Simulation summary

Ni₂SiY₂ [Immm, #71], same cell size and shape as Sc₂Ni₂Si by DFT (r2SCAN) → electron-phonon coupling constant λ 0.311, electrons' mean free path at 300 K 6.622 nm